According to r2SCAN+rVV10, tetragonal Cs4BiSbCl12 in #123 has a calculated bandgap of 0.62 eV.
According to PBEsol, triclinic iron tetrapolyvanadate in #2 has a calculated bandgap of 0.83 eV.
At the HSE06 level, Rb2MoS3 in Cmcm shows a calculated bandgap of 1.24 eV.
According to HSE06, monoclinic CsClO4·H2O in #5 has a calculated bandgap of 7.72 eV.
At the HSE06 level, monoclinic NaPr2RuO6 in #14 (remark: 4f levels left out) shows a calculated bandgap of 2.76 eV.
Experiment gives BaO (Fm-3m) a band gap of 4.2 eV (single crystal). At the DD-r2SCANH with spin-orbit coupling level, NiAs-type barium oxide shows a calculated bandgap of 4.70 eV.
At the r2SCAN level, monoclinic europium(II) sulfate in #11 shows a calculated bandgap of 1.87 eV.
According to r2SCAN, orthorhombic Cs3Er2Sb3 in #63 (remark: 4f levels left out) has a calculated bandgap of 0.91 eV.
At the HSE06 level, orthorhombic Rb2PbAs2 in #72 shows a calculated bandgap of 1.16 eV.
According to HSE06, rhombohedral Ca3PbHgO6 in #167 has a calculated bandgap of 2.54 eV.
As measured, BaAl2S4 (cubic, Pa-3) has a band gap of 4.1 eV. At the an optimally tuned hybrid with spin-orbit coupling level, orthorhombic barium thioaluminate in #40 shows a calculated bandgap of 5.66 eV.
At the r2SCAN level, monoclinic LiCu4FeO8 in #10 shows a calculated bandgap of 0.39 eV.
According to HSE06, rhombohedral RbF3 in #166 has a calculated bandgap of 4.67 eV.
At the r2SCAN+U level, monoclinic FeNbV2O8 in #3 shows a calculated bandgap of 0.43 eV.
According to r2SCANh, monoclinic BeCrF4 in #15 has a calculated bandgap of 4.43 eV.
At the HSE06 level, BaCa(CO3)2 in P-1 shows a calculated bandgap of 6.72 eV.